DFT results

Nb2Ir2InSb (I-42d), at 300 K
functional: r2SCAN
wavenumber below which vibrational modes carry 50% of the heat current: 60 cm-1
wavenumber below which vibrational modes carry 90% of the heat current: 152 cm-1

ZnGa2Te4 (I-42m), at 300 K
functional: r²SCAN+rVV10
wavenumber below which vibrational modes carry 50% of the heat current: 38 cm-1
wavenumber below which vibrational modes carry 90% of the heat current: 72 cm-1

Ga2Al2GeO8 (C2/m), at 600 K
functional: r2SCAN
wavenumber below which vibrational modes carry 50% of the heat current: 92 cm-1
wavenumber below which vibrational modes carry 90% of the heat current: 299 cm-1

Ba2SnS4 (P21/c), at 300 K
functional: r²SCAN+rVV10
wavenumber below which vibrational modes carry 50% of the heat current: 27 cm-1
wavenumber below which vibrational modes carry 90% of the heat current: 105 cm-1

Sn3MnBa4O12 (Im-3m), T/K = 300
functional: r²SCAN+U
wavenumber below which vibrational modes carry 50% of the heat current: 66 cm-1
wavenumber below which vibrational modes carry 90% of the heat current: 217 cm-1

RuRhSrO6 (P312), T/K = 300
functional: r2SCAN
wavenumber below which vibrational modes carry 50% of the heat current: 68 cm-1
wavenumber below which vibrational modes carry 90% of the heat current: 204 cm-1

VOF3 (Pc), T/K = 300
functional: r²SCAN+rVV10
wavenumber below which vibrational modes carry 50% of the heat current: 63 cm-1
wavenumber below which vibrational modes carry 90% of the heat current: 380 cm-1

V9S8 (P1), at 300 K
functional: r2SCAN
wavenumber below which vibrational modes carry 50% of the heat current: 62 cm-1
wavenumber below which vibrational modes carry 90% of the heat current: 123 cm-1

AlGeTe3 (P-31m), T/K = 600
functional: r²SCAN+rVV10
wavenumber below which vibrational modes carry 50% of the heat current: 37 cm-1
wavenumber below which vibrational modes carry 90% of the heat current: 72 cm-1

HgGa4Sb4Te (R3m), at 300 K
functional: r²SCAN+rVV10
wavenumber below which vibrational modes carry 50% of the heat current: 57 cm-1
wavenumber below which vibrational modes carry 90% of the heat current: 86 cm-1

BiGaAlSe4 (P4/nnc), at 300 K
functional: r²SCAN+rVV10
wavenumber below which vibrational modes carry 50% of the heat current: 25 cm-1
wavenumber below which vibrational modes carry 90% of the heat current: 130 cm-1

fluorite-type Sn2Pt (Fm-3m), T/K = 600
functional: r2SCAN
wavenumber below which vibrational modes carry 50% of the heat current: 50 cm-1
wavenumber below which vibrational modes carry 90% of the heat current: 130 cm-1

Na2Cu2TeO6 (C2/m), at 600 K
functional: r2SCAN
wavenumber below which vibrational modes carry 50% of the heat current: 73 cm-1
wavenumber below which vibrational modes carry 90% of the heat current: 222 cm-1

YRaLiS3 (Cmcm), T/K = 300
functional: r2SCAN
wavenumber below which vibrational modes carry 50% of the heat current: 49 cm-1
wavenumber below which vibrational modes carry 90% of the heat current: 154 cm-1

LiEuP4O12 (C2/c), at 300 K
functional: r2SCAN
wavenumber below which vibrational modes carry 50% of the heat current: 51 cm-1
wavenumber below which vibrational modes carry 90% of the heat current: 167 cm-1

Al4CdO7 (C2/c), T/K = 600
functional: r2SCAN
wavenumber below which vibrational modes carry 50% of the heat current: 66 cm-1
wavenumber below which vibrational modes carry 90% of the heat current: 373 cm-1